According to B3LYP-D4/C-PCM with 12 explicit outer waters, the aqueous [In(C3H2O4)3]³⁻ ion (octahedral, singlet, ligand bound by 6 carboxyl O; ligand, in any protonation state: malonate) has a ⟨r(In–O_carboxyl)⟩ of 2.173 Å, a number of solute–H···OH₂ hydrogen bonds to the outer waters of 0.00 and a number of hydrogen bonds accepted from outer-sphere water molecules of 11.